First-principles data

With RPBE ΔSCF on r2SCAN+rVV10 geometries, we obtain for a surface Co atom (bonded to 9 Co, and to Cl and Ta of the adsorbate; 0.1 Å above the adsorbate-free surface's top heavy atom; one of 2 alike) beside intact adsorbed TaCl5 on adsorbate-free Co(0001) (coverage 1.19 × 10¹⁴ cm⁻²) (remark: its lab check passed, but had no case like this; its calibration, in a metal, may not carry over; about the mean of a spin-split line) a Co 2p3/2 core-level binding energy relative to EF (calibrated against one experimental peak) of 778.17 eV.